Formula	Space group	Case	Method	Remark	Result
MoNbCN	#123	-	PET-OMat-S (machine-learned potential)	-	Voigt–Reuss–Hill shear modulus 118.8 GPa; E_Hill 315.0 GPa; single-crystal elastic constant C11 488.6 GPa; single-crystal elastic constant C12 299.6 GPa; single-crystal elastic constant C13 139.9 GPa; single-crystal elastic constant C33 581.8 GPa
MoSeTe	#44	Imm2 chemical order, 55% hetero-pairs	BLYP	doubtful: it includes the strain energy of another functional's geometry	relative energy E_rel (reference: C2/m ordering) -0.235 meV per atom
AuCrS2	R-3m	-	GGA-PBE	doubtful: it includes the strain energy of another functional's geometry	E_form -0.5 eV/atom
Cd4SeTe3	P3m1	+1% biaxial strain in the (0001) plane	GGA-PBEsol	-	electron effective mass m* 0.05 m_e